First-principles data

## ZrTi3O8 (zirconium titanium oxide) (space group P1, triclinic)
rigid-ion Morse (force field) results
remark: doubtful
volume: 12.2 Å³ per atom